First-principles data

| Crystal | Space group | Case | Theory | Remark | Result |
|---|---|---|---|---|---|
| CoNiSi | P63/mmc | - | DFT-PBEsol | doubtful: the average over energy may be far from the value at the Fermi level itself, and can even change the other way | density of states within about 0.2 eV of the Fermi level 0.728 states/eV per atom |
| Ga5PdRu4 | P4/mmm | - | TM | - | density of states within about 0.2 eV of the Fermi level 0.665 states/eV per atom |
| Ce2InNi4Si3 | P-4m2 | - | DFT-r2SCAN | - | density of states within about 0.2 eV of the Fermi level 0.947 states/eV per atom |
| C5CrMo2Si2 | P3m1 | - | MS2 | - | density of states within about 0.2 eV of the Fermi level 0.313 states/eV per atom |
| Al5Cu3 | C2/m | at 16 gigapascals | DFT-r2SCAN | - | density of states within about 0.2 eV of the Fermi level 0.298 states/eV per atom |
| Ag2LiSb2Yb | P-3m1 | biaxially strained by -1.5% in the (0001) plane | v2-sregTM | - | density of states within about 0.2 eV of the Fermi level 0.093 states/eV per atom |
| Co4Ga3Sn | R-3m | - | DFT-HSE06 | - | density of states within about 0.2 eV of the Fermi level 0.338 states/eV per atom; spin polarisation near the Fermi level -28.90 %; largest spin moment on one atom 1.167 μB |
| O4Pb2Ta | I4/mmm | - | DFT-r2SCAN | - | density of states within about 0.2 eV of the Fermi level 0.391 states/eV per atom |
| AlB3NP3 | Pm | - | DFT (LDA) | - | density of states within about 0.2 eV of the Fermi level 0.086 states/eV per atom |
| Hf2O | P42/mnm | - | DFT (LDA) | - | density of states within about 0.2 eV of the Fermi level 0.417 states/eV per atom |
| WTiS2Se2 | P-6m2 | +2.4% biaxial strain in the (0001) plane | DFT (LDA) | doubtful: the average over energy may be far from the value at the Fermi level itself, and can even change the other way | density of states within about 0.2 eV of the Fermi level 0.468 states/eV per atom |
| Al2C2CrTa3 | P3m1 | - | DFT-PBEsol | - | density of states within about 0.2 eV of the Fermi level 0.404 states/eV per atom; shear modulus (Hill average) 128.3 GPa; Young's modulus (Hill average) 317.3 GPa; elastic constant C11 356.0 GPa; elastic constant C12 115.0 GPa; elastic constant C13 133.7 GPa |
| AsBiHf2 | R-3m | - | DFT-r2SCAN | - | density of states within about 0.2 eV of the Fermi level 0.397 states/eV per atom; mean Fermi velocity 4.344 10⁵ m/s |
| Mo2Si4TaTi | Pmm2 | biaxially strained by -2.4% in the (100) plane | vdW-DF3-opt1 | doubtful | density of states within about 0.2 eV of the Fermi level 0.473 states/eV per atom |
| Fe3Pd5 | P4/mmm | uniaxial ε_[100] = -2.4%, ε⊥ = 0 | DFT-PBEsol | - | density of states within about 0.2 eV of the Fermi level 0.678 states/eV per atom; spin polarisation near the Fermi level -50.49 %; largest spin moment on one atom 2.966 μB; energy relative to the unstrained cell 8.771 meV/atom; uniaxial stress, positive in tension -8.990 GPa |
| HfMoO6Sr2 | Fm-3m | - | PBEsol+SOC | - | density of states within about 0.2 eV of the Fermi level 0.419 states/eV per atom |
| bismuth oxytelluride | I4/mmm | biaxially strained by +0.8% in the (100) plane | DFT-PBEsol | - | density of states within about 0.2 eV of the Fermi level 0.058 states/eV per atom; energy relative to the unstrained cell 0.750 meV/atom; mean in-plane stress, positive in tension 0.914 GPa |
| S2Se2Sn2Te2Ti | C2/m | (100) biaxial strain, ε∥ = -3%, ε⊥ = 0 | rev-vdW-DF2 | - | density of states within about 0.2 eV of the Fermi level 0.369 states/eV per atom; energy relative to the unstrained cell 15.20 meV/atom; mean in-plane stress, positive in tension -3.229 GPa |
| CaGe2P2 | R-3m | same cell size and shape as SrGe2P2 | r2SCAN+rVV10 | - | density of states within about 0.2 eV of the Fermi level 0.056 states/eV per atom |
| Al3Cu2Pt | P4/mmm | - | optB88-vdW | - | density of states within about 0.2 eV of the Fermi level 0.245 states/eV per atom |
| ordered Zr0.5Ti0.5Ge0.5Si1.5 | C2 | [001] axis strained uniaxially by +2.4% | revTPSS | - | density of states within about 0.2 eV of the Fermi level 0.369 states/eV per atom |
| ordered Nb0.375Ta0.625 | P4/mmm | same cell size and shape as V3Ta5 | r2SCAN-L | - | density of states within about 0.2 eV of the Fermi level 1.255 states/eV per atom |
| AlC2V5 | Immm | - | HSEsol | - | density of states within about 0.2 eV of the Fermi level 0.327 states/eV per atom |
| PSe5Zr4 | C2/m | biaxially strained by +1.6% in the (001) plane | DFT-HSE06 | - | density of states within about 0.2 eV of the Fermi level 0.247 states/eV per atom; energy relative to the unstrained cell 5.880 meV/atom; mean in-plane stress, positive in tension 2.479 GPa |